{"compound": "CCl2F3I", "space_group": "Cmce", "system": "+1.2% uniaxial strain along [001]", "method": "r2SCAN+D3(BJ)-ATM", "calculated Eg (direct) [eV]": 2.451}